First-principles data

Within r2SCAN meta-GGA, B substituting for Si at the Σ3 (112)[1-10] symmetric tilt grain boundary in diamond-cubic Si (substituting for Si 3.8 Å from the boundary plane, charge -1, one solute atom per 1.45 nm²) (remark: not checked against measurements; no finite-size charge correction; its zero is rough, as the thin grains aren't like the bulk) is found to have a segregation energy from substitutional solution in bulk silicon (negative when the solute is bound) of -0.02 eV.